Simulation summary

PBEsol predicts that orthorhombic Lu$_{2}$Ir$_{2}$Al [Immm] has a net magnetic moment of 0.00 μB per atom.
r²SCAN+rVV10 predicts that rhombohedral SrC$_{6}$H [R3m] has a share of sunlight that a flat surface absorbs of 51 % and a reflectance at 633 nm of 45 %.